Simulation summary

## clean (100) surface of TiN, reaction RuO4 → RuO3* + O* at a full inhibitor layer of 3-hexyne (bound by hexyne → C6H9* + ½ H2; 2.8 per nm²), less one molecule per cell,, surface cell area 1.78 nm²
optB88-vdW//r²SCAN+rVV10 results
remark: not checked against measurements; its electronic state is in doubt; other bonds change too
reaction energy (from the separated reactants to the adsorbed products): -7.49 eV

## Ge(100)-(2×1) with H-Ge-Ge-H surface dimers (one H per dimer atom), reaction Ge-H* + MoO2Cl2 → Ge-MoO2Cl* + HCl, surface cell area 1.28 nm²
optB88-vdW//r²SCAN+rVV10 results
remark: not checked against measurements
reaction energy (from the separated reactants to the adsorbed products): 0.07 eV
reaction energy (from the separated reactants to the separated products): 0.31 eV
desorption energy of the gaseous product: 0.24 eV